Simulation summary

Within r2SCAN meta-GGA, an In atom (bonded to 6 O; 3.98 Å from the defect) at interstitial H (charge -1; as H on metal; nearest metals In at 1.9 Å, In at 1.9 Å, In at 2.9 Å, Zn at 3.3 Å and Ga at 3.4 Å) in amorphous In-Ga-Zn oxide (In:Ga:Zn = 2:1:1) (remark: not checked against measurements; a learned potential made the glass; usually not the lowest form at this charge; without the cell's charged background, about 0.2 eV higher per unit of positive charge; with the core hole its sign may differ) is found to have an initial-state ΔBE(In 1s) vs. the In mean in the defect-free film of -0.43 eV and an In 1s binding energy shift in the initial-state approximation, relative to the same atom without the defect of 0.08 eV.

Within r²SCAN+rVV10, O-modified Cl:Si0.5Ge0.5(100)-(2×1) (1.6 O adsorbed per nm², initially one Cl per dimer atom) (1.23 nm² cell) (remark: a rebuilt layer, which a real surface needn't reach; one random arrangement of the alloy) is found to have a mean Bader charge (added O bonded to 1 Ge and 1 Si) of -1.50 e, a mean O-Si bond length (added O bonded to 1 Ge and 1 Si) of 1.607 Å and a mean O-Ge bond length (added O bonded to 1 Ge and 1 Si) of 1.788 Å.

Within GGA-PBEsol, C substituting for Si at the Σ3 (112)[1-10] symmetric tilt grain boundary in fluorite CoSi2 (0.96 solute atoms per nm²) (remark: not checked against measurements) is found to have an E_seg at the most stable site vs. the same site type in bulk CoSi2 (negative if bound) of -0.85 eV.

Within B2GP-PLYP-D3(BJ)//ωB97X-D3(BJ), gaseous SiH3 (name: silyl radical) (remark: not checked against measurements) is found to have an IP_vert of 8.80 eV, a vertical electron affinity (VEA) of 0.78 eV and a first VDE of the corresponding monoanion of 1.74 eV.